Simulation summary

Calculations on the (110) surface of tetragonal Fe3Co2Ni [P4mm, No. 99] (5.2 Å film) with r2SCAN yield a density of states N(E) averaged over approximately E_F ± 0.2 eV of 0.844 states/eV per atom, a near-E_F spin polarization of -66.01 % and a largest local magnetic moment (spin contribution) of 3.086 μ_B. With SG4, we obtain for tetragonal Zr4CoPd [P4/mcc, No. 124] a density of states N(E) averaged over approximately E_F ± 0.4 eV of 1.182 states/eV per atom.